Compound  Case  Theory  Remark  Surface energy [J/m²]
polar orthorhombic Hf0.5Zr0.5O2 (Pca2_1) (100) surface  polar axis c, bare, lowest termination found  r2SCAN+rVV10  not checked against measurements  1.88
(001) surface of tetragonal (P42/nmc) HfO2  indexed on the primitive cell, bare, lowest termination found  r2SCAN+rVV10  not checked against measurements  1.78